Calculated properties

a-Si3N4 with 4.3 NH2/nm² and 4.3 NH/nm², reaction [C2H3O2]* + MoCp2H2 → H* + [C2H3O2]MoH(C5H5)2 (MoCp2H2 = bis(cyclopentadienyl)dihydridomolybdenum) at a full inhibitor layer of acetic acid (bound by AcOH + NH2* → C2H3O2* + NH3; 4.3 per nm²), less one molecule per cell,, simulation cell cross-section 1.16 nm² by ωB97M-V//r²SCAN+rVV10 (remark: not checked against measurements; its edge-sharing tetrahedra may be unusually reactive; one patch of a glass that a learned potential made; the slab has a lower form) => reaction energy before product desorption, relative to the separated reactants 0.37 eV, energy of the separated products relative to the separated reactants 1.59 eV
bare Mo(110), reaction MoO2Cl2 → MoO2Cl* + Cl* at a full inhibitor layer of benzenethiol (bound by PhSH → C6H5S* + ½ H2; 2.0 per nm²), 1.54 nm² cell, gas at 10 Pa by transition-state theory on rev-vdW-DF2//r²SCAN+rVV10 (remark: not checked against measurements; the inhibitors move aside, over an unknown barrier; with estimated vibrations) => log10(r_net / s⁻¹) per site at 250 °C, competing reactions neglected 4.2, log10(r_net / s⁻¹) per site at 400 °C, competing reactions neglected 4.2, log10(r_net / s⁻¹) per site at 550 °C, competing reactions neglected 2.5
bare cubic TaN(100), distorted, reaction butanal → C4H7O* + H* (by C-H scission, on the surface's metal atoms), 1.54 nm² cell by RPBE//r²SCAN+rVV10 (remark: r2SCAN+rVV10 missed its lab check on barriers; a bond of the adsorbed molecule is much longer than in the gas; a lower path may exist; a structure isn't fully relaxed; its electronic state is in doubt; the ideal slab's distortion is peculiar to this cell) => activation energy from the adsorbed state 1.04 eV
pristine Cu(111), TiI4 adsorbed on a full inhibitor layer of aniline (bound by aniline → C6H6N* + ½ H2; 5.4 per nm²), less one molecule per cell,, simulation cell cross-section 1.48 nm² by transition-state theory on optB88-vdW//r²SCAN+rVV10 (remark: not checked against measurements; with estimated vibrations) => 250 °C rate constant for desorption as the intact molecule, as log10(k/s⁻¹) 12.5
pristine Ru(0001), reaction C4H11OSi* → CH2* + C3H9OSi* at a full inhibitor layer of methoxytrimethylsilane (bound by SiMe3(OMe) → SiC4H11O* + ½ H2; 2.5 per nm²), simulation cell cross-section 1.57 nm² by rev-vdW-DF2//r²SCAN+rVV10 (remark: r2SCAN+rVV10 missed its lab check on layers' densities and losses; some of the layer's molecules broke further as it was packed; the products may lie far above their lowest places) => reaction energy with products adsorbed -0.47 eV
clean (100) surface of TiN, (1,3-cyclohexadiene)(p-cymene)ruthenium adsorbed on a full inhibitor layer of acetic acid (bound by AcOH → C2H3O2* + ½ H2; 5.6 per nm²), simulation cell cross-section 1.78 nm² by r²SCAN+rVV10 => closest C···H contact, C of the molecule to H of an inhibitor 2.57 angstrom, Δz of the precursor's Ru from the undisturbed layer's top heavy atom, positive above it 3.2 angstrom, Bader net charge of the adsorbate 0.02 e
amorphous HfO2 with 6.7 OH per nm², reaction Hf(NMe2)4 → HfC8H24N4(H)* (in which the surface's O-H bond parts, with what it took from the surface in brackets; Hf(NMe2)4 = tetrakis(dimethylamido)hafnium) at a full inhibitor layer of benzotriazole (bound by benzotriazole + OH* → C6H4N3* + H2O; 4.2 per nm²), less one molecule per cell,, 1.19 nm² cell, gas at 10 Pa by transition-state theory on r²SCAN+rVV10 (remark: not checked against measurements; a higher saddle may lie on the way; an unconfirmed saddle; one patch of a glass that a learned potential made; with estimated vibrations) => log10 A (s⁻¹), reaction from the adsorbed state, 250 °C 9.8
dried non-crystalline SiO2 featuring exposed, strained Si sites and free OH groups at an areal density of 1.4 nm⁻², reaction O-H* + Hf(NMe2)4 → O-Hf(NMe2)3* + HNMe2 (Hf(NMe2)4 = tetrakis(dimethylamido)hafnium) at a full inhibitor layer of aniline (bound by aniline → C6H6N* + H*; 1.4 per nm²), 1.45 nm² surface unit cell, gas-phase pressure of 10 Pa by transition-state theory on ωB97M-V//r²SCAN+rVV10 (remark: not checked against measurements; from a constrained structure, not a true saddle; one patch of a glass that a learned potential made; the slab has a lower form; with estimated vibrations) => activation energy for reaction out of the adsorbed state from the Arrhenius equation at 250 °C 0.97 eV, decadic logarithm of the rate coefficient in s⁻¹ for reaction out of the adsorbed state at 250 °C 3.7, log10(k_rev/s⁻¹) at 250 °C 5.9, log10 of the reactive uptake coefficient at 250 °C -0.1
pristine Pt(111), reaction Hf(NMe2)4 → C8H23HfN4* + H* (by C-H scission; Hf(NMe2)4 = tetrakis(dimethylamido)hafnium) at a full inhibitor layer of butanal (bound by butanal → C4H7O* + ½ H2; 5.4 per nm²), less one molecule per cell,, 1.67 nm² surface unit cell, gas-phase pressure of 10 Pa by transition-state theory on r²SCAN+rVV10 (remark: not checked against measurements; a product has no bond to the surface, and might desorb; assumes that the H is carried off; the reference layer relaxed to a lower form; with estimated vibrations) => log10(r_net / s⁻¹) per site at 150 °C, competing reactions neglected -6.8, log10(r_net / s⁻¹) per site at 250 °C, competing reactions neglected -6.6, log10(r_net / s⁻¹) per site at 350 °C, competing reactions neglected -6.5
amorphous Al2O3 with 7.2 OH per nm², reaction O-H* + ZnEt2 → O-ZnEt* + C2H6 (ZnEt2 = diethylzinc) at a full inhibitor layer of (dimethylamino)trimethylsilane (bound by SiMe3(NMe2) + H* → SiC3H9* + C2H7N; 2.7 per nm²), 1.11 nm² cell by HSE06-D3(BJ)//r²SCAN+rVV10 (remark: not checked against measurements; one patch of a glass that a learned potential made; the slab has a lower form) => apparent barrier (transition state vs. separated reactants) 0.00 eV, activation energy from the adsorbed state 0.80 eV, increase in TS energy caused by the inhibitor, relative to the uninhibited surface, each at its best site 0.64 eV, reaction energy before product desorption, relative to the separated reactants -1.63 eV, energy of the separated products relative to the separated reactants -1.38 eV
pristine Ta(110), MoCl5 adsorbed on a full inhibitor layer of aniline (bound by aniline → C6H6N* + ½ H2; 2.4 per nm²), less one molecule per cell,, simulation cell cross-section 1.23 nm² by transition-state theory on r²SCAN+rVV10 (remark: not checked against measurements; with estimated vibrations) => Arrhenius Ea for molecular desorption at 400 °C 7.45 eV, lg(A/s⁻¹) for desorption of the undissociated molecule, T = 400 °C 19.0, 250 °C rate constant for desorption as the intact molecule, as log10(k/s⁻¹) -52.9, 400 °C rate constant for desorption as the intact molecule, as log10(k/s⁻¹) -36.8, 550 °C rate constant for desorption as the intact molecule, as log10(k/s⁻¹) -26.7
a-WO3:OH (4.1 nm⁻², W native-oxide model) after MoO2Br2 chemisorption, O-H* + MoO2Br2 → O-MoO2Br* + HBr, reaction MoO2Br* + H2 → MoHO2* + HBr, simulation cell cross-section 1.46 nm² by r²SCAN+rVV10 (remark: one patch of a glass that a learned potential made) => partial charge of the reacting Mo atom at the transition state from Bader analysis 2.55 e, partial charge of the reacting Br atom at the transition state from Bader analysis -0.29 e
amorphous MoO3 slab with a surface OH density of 4.1 per nm², modeling the native oxide on molybdenum, (2,4-dimethylpentadienyl)(ethylcyclopentadienyl)ruthenium adsorbed, 1.46 nm² surface unit cell, gas-phase pressure of 10 Pa by transition-state theory on HSE06-D3(BJ)//r²SCAN+rVV10 (remark: not checked against measurements; an electron probably moves on adsorption; its electronic state is in doubt; one patch of a glass that a learned potential made; the adsorbed molecule is an ion) => log10 of the equilibrium fractional coverage by the intact molecule at 250 °C, ignoring reactions 0.0
Si(100)-(2×1), with one Cl on each dimer atom, reaction Hf(NEtMe)4 → Hf(NEtMe)3* + NEtMe* (opening one of the surface's Si-Si bonds; Hf(NEtMe)4 = tetrakis(ethylmethylamido)hafnium), 1.18 nm² cell, gas at 10 Pa by transition-state theory on optB88-vdW//r²SCAN+rVV10 (remark: r2SCAN+rVV10 missed its lab check on sticking probabilities; a higher saddle may lie on the way; a lower path may exist; an electron probably moves on adsorption; crowded by its periodic images; the product can fall back, so it assumes a further step that takes 1 s; with estimated vibrations) => log10(r_net / s⁻¹) per site at 150 °C, competing reactions neglected -33.4, log10(r_net / s⁻¹) per site at 250 °C, competing reactions neglected -30.4, log10(r_net / s⁻¹) per site at 350 °C, competing reactions neglected -28.7, log10(r_net / s⁻¹) per site at 450 °C, competing reactions neglected -27.5
hydroxyl-covered hexagonal La2O3(0001) (OH coverage 10.0 nm⁻²), bis(ethylcyclopentadienyl)ruthenium adsorbed on a full inhibitor layer of aniline (bound by aniline + OH* → C6H6N* + H2O; 3.3 per nm²), simulation cell cross-section 1.20 nm² by transition-state theory on r²SCAN+rVV10 (remark: not checked against measurements; the slab has a lower form; the surface has many forms, and lower ones may exist; with estimated vibrations) => Arrhenius Ea for molecular desorption at 250 °C 0.67 eV, lg(A/s⁻¹) for desorption of the undissociated molecule, T = 250 °C 18.2, 150 °C rate constant for desorption as the intact molecule, as log10(k/s⁻¹) 10.2, 250 °C rate constant for desorption as the intact molecule, as log10(k/s⁻¹) 11.8, 350 °C rate constant for desorption as the intact molecule, as log10(k/s⁻¹) 12.8
amorphous Ta2O5 with 4.7 OH per nm², reaction Mo(MeCp)(CO)2(NO) → Mo(MeCp)(CO)(NO)* + CO (Mo(MeCp)(CO)2(NO) = dicarbonyl(methylcyclopentadienyl)(nitrosyl)molybdenum), 1.27 nm² cell, gas at 10 Pa by transition-state theory on ωB97M-V//r²SCAN+rVV10 (remark: r2SCAN+rVV10 missed its lab check on sticking probabilities; one patch of a glass that a learned potential made; other bonds change too; the slab has a lower form; with estimated vibrations) => decadic logarithm of the rate coefficient in s⁻¹ for reaction out of the adsorbed state at 250 °C 0.3
W(110), with half a layer of O in threefold hollows (2×1), reaction Ru(EtCp)2 → C14H17Ru* + H* (by C-H scission, on the surface's metal atoms; Ru(EtCp)2 = bis(ethylcyclopentadienyl)ruthenium) at a full inhibitor layer of aniline (bound by aniline → C6H6N* + ½ H2; 3.5 per nm²), less one molecule per cell,, 1.70 nm² cell by r²SCAN+rVV10 => transition-state C–H distance (reacting atoms) 1.56 angstrom, transition-state H–W distance (reacting atoms) 1.85 angstrom, transition-state C–W distance (reacting atoms) 2.42 angstrom
Cu2O(100) with 5.6 bridging OH per nm² (a model of copper's native oxide), reaction O-H* + HfCl4 → O-HfCl3* + HCl at a full inhibitor layer of ethanol (bound by EtOH + OH* → C2H5O* + H2O; 5.6 per nm²), less one molecule per cell,, 1.43 nm² cell, gas at 10 Pa by transition-state theory on optB88-vdW//r²SCAN+rVV10 (remark: not checked against measurements; with estimated vibrations) => activation energy for reaction out of the adsorbed state from the Arrhenius equation at 250 °C 0.81 eV, log10(k_rev/s⁻¹) at 250 °C 9.1, log10 of the reactive uptake coefficient at 250 °C -3.5
bare CoSi2(111), ending in a Si-Co-Si trilayer versus amorphous SiO2 with 4.1 OH per nm², initial uptake of tricarbonyl(trimethylenemethane)ruthenium with no inhibitor, precursor at 10 Pa by transition-state theory on r²SCAN+rVV10 (no better than guessing on published processes) (remark: this method missed its lab check on sticking probabilities; first steps on ideal surfaces, not a film's selectivity; one patch of a glass that a learned potential made; the reference surface relaxed to a lower form; the slab has a lower form; this approach missed its lab check on selectivity; uptake on CoSi2(111) may be too high) => decades of uptake selectivity, CoSi2(111) over SiO2, at 150 °C 7.6
Co(0001) with 1 ML of H in fcc hollow sites, reaction Ru(EtCp)2 → Ru(EtCp)* + EtCp* (Ru(EtCp)2 = bis(ethylcyclopentadienyl)ruthenium), simulation cell cross-section 0.84 nm² by r²SCAN+rVV10 (remark: not checked against measurements) => reaction energy before product desorption, relative to the separated reactants 0.38 eV
H/Si0.5Ge0.5(100)-(2×1) (two H per dimer, one on each atom), reaction PH2(tBu) → PH(tBu)* + H* (PH2(tBu) = (tert-butyl)phosphine), simulation cell cross-section 1.22 nm² by optB88-vdW//r²SCAN+rVV10 (remark: r2SCAN+rVV10 missed its lab check on barriers; one random arrangement of the alloy) => activation energy from the adsorbed state 0.84 eV, apparent barrier (transition state vs. separated reactants) 0.37 eV